First-principles data

At the r2SCAN on r2SCAN+rVV10 geometries level, a free-standing (-111) slab of monoclinic (P21/c) Hf₀.₅Zr₀.₅O₂ with 6 cation layers (Hf and Zr in alternate planes, bare, doped with 2 Dy for Hf and 1 O vacancy per 44 Å² cell, dopants in the outermost cation layer) (remark: not checked against measurements) shows a Dy solution energy with bixbyite Dy₂O₃ as the Dy source and monoclinic HfO₂ as the sink of -0.325 eV per Dy and a doping-induced shift of the dopant-side vacuum level relative to the far-side vacuum level of -1.08 eV.